According to r²SCAN, La<sub>3</sub>YIr<sub>2</sub> in C2/m has a ΔH<sub>f</sub> of -0.7 eV per atom.
According to r²SCAN, ScVSi in P4/nmm has a ΔH<sub>f</sub> of -0.7 eV per atom.
According to r²SCAN, BaCaAuZn in Amm2 has a ΔH<sub>f</sub> of -0.5 eV per atom.
At the r²SCAN level, Ti<sub>3</sub>TaNb<sub>4</sub> in Immm shows a ΔH<sub>f</sub> of 0.0 eV per atom.
At the r²SCAN level, SrCuF6 in R-3m shows a ΔH<sub>f</sub> of -2.4 eV per atom.
At the r²SCAN level, Ba2Ag12Al5 in R-3m shows a ΔH<sub>f</sub> of -0.2 eV per atom.
According to r2SCAN+U, CaMn<sub>2</sub>(P<sub>2</sub>O<sub>7</sub>)<sub>2</sub> in P1 has a ΔH<sub>f</sub> of -2.5 eV per atom.
At the r²SCAN level, NaLaCu<sub>2</sub>F<sub>8</sub> in I422 shows a ΔH<sub>f</sub> of -2.9 eV per atom.
At the r2SCAN+U level, Ca<sub>3</sub>Mn<sub>2</sub>SbO<sub>9</sub> in P-1 shows a ΔH<sub>f</sub> of -2.5 eV per atom.
At the r²SCAN level, Ti<sub>3</sub>Ir<sub>4</sub>Al in Pmma shows a ΔH<sub>f</sub> of -0.9 eV per atom.
According to r²SCAN, CaGeSi in C2/m has a ΔH<sub>f</sub> of -0.5 eV per atom.
At the r²SCAN level, TaMoGaC in P-3m1 shows a ΔH<sub>f</sub> of -0.4 eV per atom.